Simulation summary

Calculations on a C atom (bonded to 3 H and Pt, and to Mo of the surface) of intact adsorbed Pt(MeCp)Me3 on bare Mo(110) (coverage 0.89 per nm²) with RPBE ΔSCF on r²SCAN+rVV10 geometries (remark: not checked against measurements; partly dissociated, with a bond stretched by over 18%) yield a core-level C 1s binding-energy shift (relative to C bonded to 3 H and Pt in gaseous Pt(MeCp)Me3, after adding the adsorbate-free surface's work function) of -1.05 eV.
With CCSD(T)//ωB97X-D3(BJ), we obtain for the gas-phase formation of SiHI(CH₃)₂ and CH₄ from SiH(CH₃)₃ and HI by protonolysis a reaction enthalpy at 298 K of -93.4 kJ/mol.
Calculations on the gas-phase reaction GaMe2Et → GaMeEt + Me with PBE0-D3(BJ) (remark: not checked against measurements) yield a bond dissociation enthalpy at 298 K of 305.9 kJ/mol and a reaction entropy at 298 K and 1 bar of 150 J/(mol K).
With HSE06, we obtain for an interstitial N2 molecule in amorphous Ga-Zn oxide (Ga:Zn = 1:2) (at a site beside a void where it rests at charge 0 as an N2 molecule, with N bonded to no metal, and N bonded to Zn at 2.47 Å, Fermi level at the conduction band minimum, against N2 gas) (remark: a learned potential made the glass; not checked against measurements; without dispersion; one site in one model) a formation energy (charge 0) of 0.99 eV.
Calculations on S substituting for Ni at the coincidence interface of NiAl(110) with bcc Ta(110) (substituting for Ni 0.5 Å from the interface plane, one solute atom per 0.70 nm², matched at 2:3 surface cells, rotated by 0°, Ta strained by 0.1% and 0.1%) with r²SCAN (remark: not checked against measurements; an idealized interface, with no sites tried inside the Ta) yield a segregation energy from a substitutional site in bulk NiAl (negative if bound) of -1.36 eV.
Calculations on the etch step HBr(g) → Br (on 1 Ti) + H (on 1 O) (HBr splitting its H-Br bond, starting over Ti and O) on hydroxylated anatase TiO₂(001), with 4.7 terminal OH per nm² (surface area of 1.28 nm² per cell) with r²SCAN+rVV10 (remark: not checked against measurements) yield an adsorption energy before reaction (negative if bound) of -0.29 eV and a reaction energy (from the separated reactants to the product) of -0.54 eV.
With rev-vdW-DF2//r²SCAN+rVV10, we obtain for the reaction EtOH → OEt* + H* (by O-H scission; EtOH = ethanol) on bare C54 TiSi₂(001) surface (A = 1.57 nm² per cell) (remark: not checked against measurements; other bonds change too; the slab has a lower form) a reaction energy (from the separated reactants to the adsorbed products) of -1.89 eV.
With dielectric-dependent r²SCAN hybrid on r²SCAN geometries, we obtain for the 90° Shockley partial in AlP [F-43m] (Burgers vector 1/6⟨112⟩, line along ⟨110⟩, glide plane (111), core structure: glide set, with the double-period reconstruction, dipole array with cores 19 Å apart) (remark: not checked against measurements) a line energy (core, elastic and stacking fault parts, mean of the Al and P cores) of 0.708 eV/Å.
With transition-state theory on rev-vdW-DF2//r²SCAN+rVV10, we obtain for the reaction Ru(tmm)(CO)3 → Ru(tmm)(CO)2* + CO (Ru(tmm)(CO)3 = tricarbonyl(trimethylenemethane)ruthenium) at a full inhibitor layer of acetic acid (bound by AcOH + OH* → C2H3O2* + H2O; 5.4 per nm²), less one molecule per cell, on amorphous Al2O3 with 7.2 OH per nm² (1.11 nm² cell, gas at 10 Pa) (remark: not checked against measurements; from a constrained structure, not a true saddle; one patch of a glass that a learned potential made; the reference layer relaxed to a lower form; the slab has a lower form; with estimated vibrations) a log10 of the rate constant of the reaction from the adsorbed state in s⁻¹ (250 °C) of -19.8.
Calculations on the reaction Si-O + NH3 → Si-NH2 + H-O of one molecule with one Si-O bond in non-crystalline SiO₂ of normal mass density from a bond-switching simulation (one bond chosen for product stability, 1.64 Å long, coordination 4 O at the attacked Si and 2 Si at the leaving O, angle at that O 143°) with rev-vdW-DF2 on r²SCAN+rVV10 geometries (remark: barely checked against measurements; the glass is a bond-switching model; probably about 0.2 eV too low, to judge by coupled cluster on molecules) yield a transition-state energy (relative to the free gas and the empty glass) of 0.74 eV and an activation barrier (from the molecule's lowest state beside the bond) of 1.14 eV.
With r²SCAN+rVV10, we obtain for a shorted BaTiO₃-based FeCAP (P4mm phase, (001) orientation) with Pd(001) electrodes (17 cation planes thick, ending in BaO, fcc Pd strained to fit the film, abrupt single-domain model) (remark: not checked against measurements) an out-of-plane polarization in the film's middle as a share of the bulk's of 92 %.
Calculations on an Al atom (bonded to 5 O at 1.78 to 2.09 Å; 2.1 Å from the defect's centre; 3.8 Å into the amorphous Al2O3 from the electrode's outer plane) at interstitial H (2.5 Å into the amorphous Al2O3 from the electrode's outer plane) in a stack of TiN(001)/a-Al₂O₃/TiN(001) MIM structure with 5.2 added oxygen atoms per nm² with r²SCAN ΔSCF (remark: atoms' shifts narrowly missed their lab check; one small model of the interface; the stack has a lower, rebuilt form; the frozen core made Al's shifts 12% off in test molecules) yield a core-level Al 2p binding-energy shift (relative to the same atom without the defect) of 0.82 eV.
With transition-state theory on rev-vdW-DF2//r²SCAN+rVV10, we obtain for the reaction O-H* + Zr(NMe2)4 → O-Zr(NMe2)3* + HNMe2 (Zr(NMe2)4 = tetrakis(dimethylamido)zirconium) on hydroxylated m-ZrO₂(-111) with 4.5 × 10¹⁴ bridging OH/cm² (cell footprint 1.33 nm², gas pressure set to 10 Pa) (remark: this method missed its lab check on sticking probabilities; a lower path may exist; includes a rearrangement of the surface) a Arrhenius activation energy of the reaction from the adsorbed state (250 °C) of 0.37 eV and a log10 of the rate constant of the reaction from the adsorbed state in s⁻¹ (250 °C) of 9.8.
With r²SCAN, we obtain for an O atom (bonded to 2 Ga and 2 Zn; 3.24 Å from the defect) at an O vacancy (charge 0; the missing O was bonded to 2 Ga and 1 Zn; nearest metals Zn at 1.4 Å, Ga at 1.6 Å, Ga at 2.6 Å, Ga at 3.2 Å and Zn at 3.5 Å) in amorphous InGaZnO4 (cooled at 3 K/ps) (remark: not checked against measurements; a learned potential made the glass; with the core hole its sign may differ) an initial-state O 1s binding-energy shift (relative to its element's mean in the defect-free film) of 0.49 eV and an initial-state O 1s binding-energy shift (relative to the same atom without the defect) of -0.44 eV.
With r²SCAN+rVV10, we obtain for Ta_{Al} in AlSb [F-43m, #216] a Bader charge of the Ta atom (defect charge +2) of 1.20 e, a Bader charge of the Ta atom (defect charge +1) of 1.13 e, a Bader charge of the Ta atom (defect charge 0) of 1.01 e, a Bader charge of the Ta atom (defect charge -1) of 0.68 e and a Bader charge of the Ta atom (defect charge -2) of 0.37 e.
Calculations on Tiᵢ in 4H-SiC with HSE06 (remark: a lower state may be missing; a charge may not be stable; this method missed its lab check) yield a highest stable charge of 4 e.